DFT results

Q: What does r2SCAN on HSE06 geometries give for Zn on the Si site in 4H-SiC (4H polytype, charge +1, spin 3/2, on the hexagonal site of Si, about C3v symmetry, nucleus: Si with 4 C at 1.87 to 1.89 Å, 1.87 Å from the atom with the most spin, mean of 6 alike) (remark: the isotropic part lacks core polarization)?
A: The isotropic hyperfine constant a(²⁹Si) is 7.39 MHz and the anisotropic ²⁹Si hyperfine constant b (A∥ = a + 2b) is -0.54 MHz.

Task: estimate the LDA result for erbium-doped tetragonal Hf0.5Zr0.5O2 (space group P42/nmc) with Er on 6.25% of its cation sites and compensating vacancies on 1.56% of its O sites (on a (001) polar-phase template at 0% epitaxial strain, in its own energetically favored orientation, one Hf15Zr15Er2O63 quasirandom configuration) (remark: not checked against measurements; the tetragonal cell is distorted, and is tetragonal only on average).
Answer: shortest lattice parameter of the pseudocubic cell 5.011 Å, b_pc (a_pc ≤ b_pc ≤ c_pc) 5.040 Å and length of the longest pseudocubic cell edge 5.206 Å

Q: What does HSE06 give for an interstitial N2 molecule in amorphous Ga2O3 (at a site beside a void where it rests at charge 0 as an N2 molecule, with N bonded to no metal, and N bonded to no metal, Fermi level at the conduction band minimum, against N2 gas) (remark: a learned potential made the glass; not checked against measurements; without dispersion; one site in one model)?
A: The energy required to form the defect in charge state 0 is 0.78 eV.

Q: What does r2SCAN+rVV10//rev-vdW-DF2 give for the surface step H2O* + Cl* → HCl* + OH* on the (110) face of molybdenum (remark: not checked against measurements)?
A: The energy change of the surface reaction, each species adsorbed on its own is 1.10 eV.